compound & space group & case & method & result & expt. \\
\hline
CaBPO5 & P3121 & - & DFT (r2SCAN) & calculated energy gap 6.22 eV & - \\
half-Heusler CuMgSb & - & - & DFT (r2SCAN) & calculated energy gap 0.00 eV & - \\
Ba3AlP3 & Cmce & - & DFT (r2SCAN) & modulus of rigidity (G) 20 GPa; Young's modulus 53 GPa & - \\
MnTi2S6 & C2/m & - & DFT (r2SCAN) & formation energy per atom -1.24 eV/atom & - \\
PbCaBa & Pnma & - & DFT (r2SCAN) & bulk modulus B$_{0}$ 28 GPa & - \\
Sc$_{2}$SeO$_{6}$ & P2$_{1}$2$_{1}$2$_{1}$ & - & DFT (r2SCAN) & bulk modulus B$_{0}$ 168 GPa & - \\
NiGaW2O8 & Pc & - & r2SCAN+U & net magnetic moment μ 0.00 μ_B/atom & - \\
ordered Hg$_{0.2}$Cd$_{0.8}$Se & R3m & - & r2SCAN's bands fitted to HSE06's (with spin-orbit coupling) & band-gap energy of the bands employed, from HSE06 with spin-orbit coupling (SOC) 0.91 eV & - \\
Y$_{5}$SiS$_{4}$ & I4/m & - & DFT (r2SCAN) & cell volume per atom 22.0 Å³ per atom & - \\
Zr$_{8}$C$_{3}$O$_{2}$ & R$\bar{3}$m & (01$\bar{1}$5) face & DFT (r2SCAN) & surface formation energy 1.94 J/m2 & - \\
L21 AlTiFe$_{2}$ & - & - & DFT (r2SCAN) & net magnetic moment μ 0.24 μ_B/atom & AlTiFe2 (phase not stated): saturation moment per atom = 0.0275 μB (4.2 K) \\
orthorhombic perovskite bismuth indate & Pna2$_{1}$ & - & strained cells' stresses (r2SCAN) & longitudinal elastic constant c$_{l}$ (input to AMSET) 169 GPa & - \\
InLiK$_{2}$As$_{2}$ & Cmce & - & DFT (r2SCAN) & maximum zone-center phonon frequency without the nonanalytic correction 318 cm⁻¹; Raman scattering efficiency of the strongest peak in the 700–1400 cm⁻¹ range 0.0 10⁻⁹ per cm and steradian; total Raman scattering efficiency in the 700–1400 cm⁻¹ range (excluding LO modes) 0.0 10⁻⁹ per cm and steradian & - \\
Sc$_{6}$AsSe$_{5}$ & C2/m & (10$\bar{1}$) face & DFT (r2SCAN) & surface formation energy 0.55 J/m2 & - \\
AlGa$_{2}$N$_{3}$ & Imm2 & - & Boltzmann equation in r2SCAN & coherence fraction κ$_{C}$/(κ$_{P}$ + κ$_{C}$) at 300 K from r2SCAN BTE calculations 0.07 %; highest-to-lowest directional ratio of lattice thermal conductivity κ$_{l}$ at 300 K obtained by solving the BTE with r2SCAN force constants 1.31; lattice thermal conductivity along the least conductive direction at 300 K (BTE, r2SCAN) 113.78 W/(m·K); average phonon linewidth-to-frequency ratio at 300 K from the Boltzmann transport equation with r2SCAN 0.33 %; r²SCAN-calculated mean κ$_{ph}$ at 300 K 126.7 W/(m·K) & - \\
HfSrN$_{2}$ & P4/nmm & - & DD-r2SCANH with spin-orbit coupling & bandgap difference (lowest direct − fundamental, DD-r2SCANH) 0.00 eV & - \\
Y4Ga4O11 & P1 & - & hybrid DFT (HSE06) & calculated E$_{g}$^dir 3.07 eV; calculated fundamental gap including spin–orbit effects 2.74 eV & - \\
Bi3TaO7 & P-1 & - & r2SCAN+rVV10 & cell volume per atom 15.1 Å³ per atom & - \\
Pb$_{5}$Ba$_{3}$Li$_{2}$ & P4/mbm & - & DFT (r2SCAN) & theoretical density 7.49 g/cm^3; decomposition energy (negative if stable) 21 meV/atom; E$_{coh}$ 2.94 eV/atom; electronic DOS g(E$_{F}$) 0.46 per eV per atom & - \\
orthorhombic SnTi$_{3}$ & - & - & DFT (r2SCAN) & formation energy per atom -0.34 eV/atom & - \\
CsCuSe2 & P21/c & (100) surface & DFT (r2SCAN) & IP 3.75 eV & - \\
CaTe3O8 & C2/c & (100) surface & DFT (r2SCAN) & surface formation energy 0.55 J/m2 & - \\
WHo$_{6}$O$_{12}$ & R$\bar{3}$ & - & Boltzmann equation in r2SCAN & coherence fraction κ$_{C}$/(κ$_{P}$ + κ$_{C}$) at 300 K from r2SCAN BTE calculations 10.95 %; highest-to-lowest directional ratio of lattice thermal conductivity κ$_{l}$ at 300 K obtained by solving the BTE with r2SCAN force constants 1.30; lattice thermal conductivity along the least conductive direction at 300 K (BTE, r2SCAN) 3.78 W/(m·K); average phonon linewidth-to-frequency ratio at 300 K from the Boltzmann transport equation with r2SCAN 2.40 %; average lattice thermal conductivity at 300 K from the Boltzmann transport equation with r2SCAN 4.16 W/(m·K); r²SCAN κ$_{l}$,avg at T = 300 K and grain size d = 20 nm 1.95 W/(m·K) & - \\
silicon monoselenide & Cmc2$_{1}$ & temperature: 300 & HSE06+D3 & lattice thermal conductivity (LTC) along the highest-LTC direction, HSE06-BTE, 300 K 18.17 W/(m·K); mean phonon thermal conductivity κ$_{ph}$ at 300 K for isotopically pure material (Boltzmann transport, HSE06) 11.93 W/(m·K); fraction of the scattering of heat-carrying phonons arising from four-phonon (4ph) processes in an HSE06 Boltzmann transport calculation at 300 K 17.0 %; κ-weighted median phonon MFP (HSE06, BTE, 300 K) 27.6 nm; aa component of the lattice thermal conductivity tensor at 300 K (phonon Boltzmann equation, DFT-HSE06) 18.17 W/(m·K); bb component of the lattice thermal conductivity tensor at 300 K (BTE with HSE06 force constants) 1.67 W/(m·K) & - \\
disilver dimolybdate & P$\bar{1}$ & - & Boltzmann equation in r2SCAN & r2SCAN average phonon linewidth-to-frequency ratio at 300 K 11.0 % & - \\
In2SeS & P3m1 & - & vdW-DF-cx & theoretical density 4.42 g/cm^3; decomposition energy (negative if stable) 138 meV/atom & - \\
GaNi$_{3}$Ta$_{2}$ & P6$_{3}$/mmc & (11$\bar{2}$1) face & DFT (r2SCAN) & surface formation energy 2.55 J/m2 & - \\
RuV$_{2}$C & P6$_{3}$/mmc & - & anisotropic Eliashberg theory in r2SCAN & Tc within anisotropic Migdal-Eliashberg theory at the r2SCAN level 5.7 K & - \\
As$_{16}$S$_{17}$ & P1 & (011) face & r2SCAN+rVV10 & surface formation energy 0.15 J/m2 & - \\
BiTaO4 & P-1 & - & DFT (r2SCAN) & theoretical density 9.22 g/cm^3; decomposition energy (negative if stable) 8 meV/atom; E$_{coh}$ 5.99 eV/atom & BiTaO4 (phase not stated): density = 9.149 g/cm³ (from XRD lattice parameters) \\
AlSnO3 & P-31m & - & DFT (r2SCAN) & formation energy per atom -2.37 eV/atom & - \\
ScBa$_{2}$As$_{2}$ & Ibam & wavelength: 633, thickness: 10 & DFT (PBEsol) & plasma energy (minimum over polarisation directions) 1.88 eV; middle principal plasma frequency normalised by the highest 0.91; optical reflectivity at a wavelength of 633 nm 29 %; negative of the ratio of the real to the imaginary part of the permittivity at 633 nm 0.00; color coordinate L* 63; CIE a* -2 & - \\